Simulation summary

Tl6SCl4 (P4/mnc) by r²SCAN+rVV10 -> Tl 6s orbital occupancy per atom 1.8, centre of gravity of the occupied Tl 6s states with respect to the top of the valence band -4.34 eV, Tl 6p orbital occupancy per atom 0.9, S 3p orbital occupancy per atom 4.6, centre of gravity of the occupied S 3p states with respect to the top of the valence band -1.99 eV, Cl 3p orbital occupancy per atom 5.4
C12H12Br2CuN2O3 (P-1) by r²SCAN+rVV10 -> C 2p orbital occupancy per atom 2.5, centre of gravity of the occupied C 2p states with respect to the top of the valence band -5.79 eV, O 2p orbital occupancy per atom 4.9, centre of gravity of the occupied O 2p states with respect to the top of the valence band -3.40 eV, Br 4p orbital occupancy per atom 4.9, centre of gravity of the occupied Br 4p states with respect to the top of the valence band -3.31 eV
Mn3Zr3S8 (R-3m) by r2SCAN -> Mn 3d orbital occupancy per atom 5.3, occupied Mn 3d band center relative to the Fermi level -3.80 eV, Zr 4d orbital occupancy per atom 2.7, S 3p orbital occupancy per atom 4.8, occupied S 3p band center relative to the Fermi level -4.36 eV
Zr6Co2In (Immm) by r2SCAN -> Zr 4d orbital occupancy per atom 3.1, occupied Zr 4d band center relative to the Fermi level -1.73 eV, Co 3d orbital occupancy per atom 7.8, occupied Co 3d band center relative to the Fermi level -2.10 eV, In 5s orbital occupancy per atom 1.2, occupied In 5s band center relative to the Fermi level -6.31 eV
SrCu3Ga (Imma) by r2SCAN -> Cu 3d orbital occupancy per atom 9.8, occupied Cu 3d band center relative to the Fermi level -3.13 eV, Ga 4s orbital occupancy per atom 1.5, occupied Ga 4s band center relative to the Fermi level -6.64 eV, Ga 4p orbital occupancy per atom 3.1, occupied Ga 4p band center relative to the Fermi level -2.48 eV
C7H5Cl3O (P21/c) by r²SCAN+rVV10 -> C 2p orbital occupancy per atom 2.7, centre of gravity of the occupied C 2p states with respect to the top of the valence band -4.91 eV, H 1s orbital occupancy per atom 0.7, centre of gravity of the occupied H 1s states with respect to the top of the valence band -5.59 eV, O 2p orbital occupancy per atom 4.4, centre of gravity of the occupied O 2p states with respect to the top of the valence band -3.86 eV
Tl2EuP4O12 (I-4) by r2SCAN -> Tl 6s orbital occupancy per atom 1.9, centre of gravity of the occupied Tl 6s states with respect to the top of the valence band -6.74 eV, Tl 6p orbital occupancy per atom 0.5, centre of gravity of the occupied Tl 6p states with respect to the top of the valence band -7.69 eV, Eu 5d orbital occupancy per atom 0.8, centre of gravity of the occupied Eu 5d states with respect to the top of the valence band -8.19 eV
LaCo4B4 (P42/n) by r2SCAN -> B 2p orbital occupancy per atom 2.6, occupied B 2p band center relative to the Fermi level -4.40 eV
La3Ag4Sn4 (Immm) by r2SCAN -> La 5d orbital occupancy per atom 2.2, occupied La 5d band center relative to the Fermi level -2.05 eV, La 4f orbital occupancy per atom 0.1, occupied La 4f band center relative to the Fermi level -1.51 eV, Ag 4d orbital occupancy per atom 9.8, occupied Ag 4d band center relative to the Fermi level -4.94 eV
HfPd (Cmcm) by r2SCAN -> Hf 5d orbital occupancy per atom 2.9, occupied Hf 5d band center relative to the Fermi level -2.56 eV, Pd 4d orbital occupancy per atom 9.1, occupied Pd 4d band center relative to the Fermi level -4.18 eV
Ge(PO4)(OH) (P21/c) by r2SCAN -> P 3p orbital occupancy per atom 1.1, centre of gravity of the occupied P 3p states with respect to the top of the valence band -5.45 eV, O 2p orbital occupancy per atom 5.0, centre of gravity of the occupied O 2p states with respect to the top of the valence band -3.14 eV
ordered BaPt3In0.5Al0.5 (R-3m) by r2SCAN -> In 5p orbital occupancy per atom 2.4, occupied In 5p band center relative to the Fermi level -3.03 eV, Al 3p orbital occupancy per atom 2.2, occupied Al 3p band center relative to the Fermi level -3.66 eV
AgHfCl6 (C2/m) by r²SCAN+rVV10 -> Ag 4d orbital occupancy per atom 9.5, centre of gravity of the occupied Ag 4d states with respect to the top of the valence band -3.32 eV, Hf 5d orbital occupancy per atom 2.4, Cl 3p orbital occupancy per atom 5.4, centre of gravity of the occupied Cl 3p states with respect to the top of the valence band -2.05 eV
Ag6SeF5 (C2/m) by r2SCAN -> Ag 4d orbital occupancy per atom 9.8, occupied Ag 4d band center relative to the Fermi level -2.57 eV, Se 4p orbital occupancy per atom 4.6, occupied Se 4p band center relative to the Fermi level -3.32 eV, F 2p orbital occupancy per atom 5.7, occupied F 2p band center relative to the Fermi level -4.18 eV
MnNbRhSe4 (Cm) by r2SCAN -> Se 4p orbital occupancy per atom 4.5, occupied Se 4p band center relative to the Fermi level -3.75 eV
CsNaHgTe2 (I-4m2) by r²SCAN+rVV10 -> Te 5p orbital occupancy per atom 5.0, centre of gravity of the occupied Te 5p states with respect to the top of the valence band -1.40 eV
titanium oxysulfate (Pnma) by r2SCAN -> Ti 3d orbital occupancy per atom 2.0, centre of gravity of the occupied Ti 3d states with respect to the top of the valence band -3.67 eV, S 3p orbital occupancy per atom 1.2, centre of gravity of the occupied S 3p states with respect to the top of the valence band -6.78 eV, O 2p orbital occupancy per atom 4.8, centre of gravity of the occupied O 2p states with respect to the top of the valence band -3.19 eV
Pd4Pt5Al4 (I4/m) by r2SCAN -> Pd 4d orbital occupancy per atom 9.3, occupied Pd 4d band center relative to the Fermi level -3.07 eV, Pt 5d orbital occupancy per atom 9.1, occupied Pt 5d band center relative to the Fermi level -3.63 eV, Al 3p orbital occupancy per atom 2.1, occupied Al 3p band center relative to the Fermi level -4.54 eV
Sr2AgF6 (Cmce) by r2SCAN -> Ag 4d orbital occupancy per atom 9.3, centre of gravity of the occupied Ag 4d states with respect to the top of the valence band -2.39 eV, F 2p orbital occupancy per atom 5.7, centre of gravity of the occupied F 2p states with respect to the top of the valence band -2.68 eV
C6HN2OS4 (Fdd2) by r²SCAN+rVV10 -> N 2p orbital occupancy per atom 3.3, occupied N 2p band center relative to the Fermi level -5.38 eV, S 3p orbital occupancy per atom 3.5, occupied S 3p band center relative to the Fermi level -5.40 eV
C15H11ClO2 (P-1) by r²SCAN+rVV10 -> Cl 3p orbital occupancy per atom 5.1, centre of gravity of the occupied Cl 3p states with respect to the top of the valence band -3.27 eV
Ba2LaFe3O9 (P-3m1) by r²SCAN+U -> Ba 5p orbital occupancy per atom 5.9, centre of gravity of the occupied Ba 5p states with respect to the top of the valence band -10.16 eV, La 5d orbital occupancy per atom 1.1, centre of gravity of the occupied La 5d states with respect to the top of the valence band -2.66 eV, La 4f orbital occupancy per atom 0.2, centre of gravity of the occupied La 4f states with respect to the top of the valence band -1.72 eV
ordered CsHg0.5Zn1.5F6 (C2/m) by r2SCAN -> Cs 5p orbital occupancy per atom 6.0, occupied Cs 5p band center relative to the Fermi level -5.45 eV, Hg 5d orbital occupancy per atom 9.6, occupied Hg 5d band center relative to the Fermi level -5.12 eV, Zn 3d orbital occupancy per atom 9.8, occupied Zn 3d band center relative to the Fermi level -3.79 eV
Ba3CuTa2O9 (C2/m) by r²SCAN+U -> Ba 5p orbital occupancy per atom 5.9, centre of gravity of the occupied Ba 5p states with respect to the top of the valence band -10.42 eV, Cu 3d orbital occupancy per atom 9.2, centre of gravity of the occupied Cu 3d states with respect to the top of the valence band -3.23 eV, Ta 5d orbital occupancy per atom 2.5, centre of gravity of the occupied Ta 5d states with respect to the top of the valence band -3.41 eV